Simulation summary

When Mn7 Ni1 O16 (P2/m, #10) is calculated with r2SCAN, the shear elastic modulus is 104 GPa and the E-modulus is 274 GPa. We ran r2SCAN on ordered Ge0.75Si0.25O2 (P21/c, #14) and found that its shear elastic modulus is 164 GPa and its E-modulus is 408 GPa. When I5 Mg4 P1 (P21/m, #11) is calculated with r2SCAN, the shear elastic modulus is 13 GPa and the E-modulus is 34 GPa. When Ga2 Ge3 Te1 Zr3 (Pmmn, #59) is calculated with r2SCAN, the shear elastic modulus is 62 GPa and the E-modulus is 151 GPa. When As1 Cu1 Mg1 O4 (Cmcm, #63) is calculated with r2SCAN, the shear elastic modulus is 57 GPa and the E-modulus is 148 GPa. We ran r2SCAN+rVV10 on Tl2S (P63/mmc) and found that its shear elastic modulus is 8 GPa and its E-modulus is 21 GPa. We ran r2SCAN on Au1 Hg1 Re2 Ti3 (P4/mmm, #123) and found that its shear elastic modulus is 67 GPa and its E-modulus is 178 GPa. When La2AgPO2 (P3m1) is calculated with r2SCAN, the shear elastic modulus is 19 GPa and the E-modulus is 54 GPa. We ran r2SCAN on Ge2 Os5 Ti3 (R-3m, #166) and found that its shear elastic modulus is 140 GPa and its E-modulus is 360 GPa. We ran r2SCAN on Ge3 Ti1 Zr4 (I4/mcm, #140) and found that its shear elastic modulus is 71 GPa and its E-modulus is 180 GPa. We ran r2SCAN on Al2 Bi1 Ir1 Pd2 (P4/nmm, #129) and found that its shear elastic modulus is 51 GPa and its E-modulus is 132 GPa. We ran r2SCAN+rVV10 on H3 Na1 O6 Sn2 (Cm, #8) and found that its shear elastic modulus is 35 GPa and its E-modulus is 94 GPa. We ran r2SCAN on V1 W1 (Cmmm, #65) and found that its shear elastic modulus is 68 GPa and its E-modulus is 188 GPa. When Hf5 Si3 (I4/mcm, #140) is calculated with r2SCAN, the shear elastic modulus is 62 GPa and the E-modulus is 163 GPa. When Al1 Ba2 Be1 N1 O3 (C2/m, #12) is calculated with r2SCAN+rVV10, the shear elastic modulus is 34 GPa and the E-modulus is 93 GPa. We ran r2SCAN+U on Ge1 O8 Ti3 (P-4m2, #115) and found that its shear elastic modulus is 60 GPa and its E-modulus is 164 GPa.